a-InGaZnO4 (low density, 5.24 g/cc), Zn atom (bonded to 3 O at 1.87 to 1.94 Å), quenched sample no. 6, free of defects by HSE06 on r2SCAN geometries (remark: such values missed their lab check; a learned potential made the glass) → quadrupole coupling C_Q of ⁶⁷Zn 48.0 MHz